Simulation summary

optB88-vdW//rev-vdW-DF2 predicts that the dissociation of adsorbed NH3 into adsorbed NH2 and H on CH2CHCH2-precovered Ru(0001) (2.9 CH2CHCH2 per nm²) (1.02 nm² surface supercell) (remark: not checked against measurements) has a ΔEr (each adsorbed species calculated separately) of -0.37 eV. rev-vdW-DF2 gives SiH4* + Br* → SiH3* + HBr* on ScSi(010) (axes c < a < b) with mixed Sc/Si termination (remark: not checked against measurements) a ΔEr (each adsorbed species calculated separately) of 2.32 eV. r²SCAN+rVV10//rev-vdW-DF2 predicts that the reaction C2H2* → 2 CH* on Al/Co-terminated CoAl(110) precovered with 4.4 AlCl per nm² (0.91 nm² cell) (remark: not checked against measurements; the slab's lower magnetic state isn't used) has a ΔEr (each adsorbed species calculated separately) of 0.46 eV. optB88-vdW//rev-vdW-DF2 predicts that breakdown of CH2N(CH)CH2 already adsorbed on platinum (111) into CH2NCH2* and CH* (remark: not checked against measurements) has a ΔEr (each adsorbed species calculated separately) of -0.75 eV. r²SCAN+rVV10//rev-vdW-DF2 gives the reaction Ni(NO)* → Ni* + NO* on Al-terminated NiAl(100) (remark: this method puts whole depositions too far uphill) a ΔEr (each adsorbed species calculated separately) of -1.27 eV. optB88-vdW//rev-vdW-DF2 predicts that the reaction AlH* → Al* + H* on Al-terminated Ni2Al3(10-11) (remark: this method puts whole depositions too far uphill) has a ΔEr (each adsorbed species calculated separately) of -0.22 eV. optB88-vdW//rev-vdW-DF2 gives MoP(PF3)4* dissociation to Mo(PF3)4* and P* on the Mo/N termination of β-Mo2N(001) (remark: this method puts whole depositions too far uphill; a pose with a barely broken bond is lower) a ΔEr (each adsorbed species calculated separately) of -1.05 eV. RPBE//r²SCAN+rVV10 gives the reaction Ga(C2H5)3(g) → Ga(C2H5)2* + C2H5* (dissociative adsorption) at two atoms of one trimer (bare As and bare As) on (111)B-oriented InAs with a clean 2×2 surface (surface cell area 1.92 nm²) (remark: not checked against measurements; other bonds change too) a reaction energy from separated reactants to product of 0.93 eV.